With HSE06 ΔSCF, we obtain for a Si atom (bonded to 4 Si at 2.36 to 2.64 Å; 2.1 Å from the defect's centre; 6.9 Å into the Si from the interface) at a Si vacancy (charge -2; 6.7 Å into the Si from the interface) in a stack of SiO2/Si(110) (remark: atoms' shifts narrowly missed their lab check; one small model of the interface; the frozen core made Si's shifts 12% too large in test molecules) a ΔE_B(Si 2p) relative to the same atom in the defect-free system of -1.02 eV.